Calculated properties

Calculations on NbWO5 [C2/c, no. 15] with r2SCAN+U yield a net magnetic moment μ of 0.00 μB/atom.
With r2SCAN+U, we obtain for Ra2YbPuO6 [Fm-3m, no. 225] a net magnetic moment μ of 0.00 μB/atom.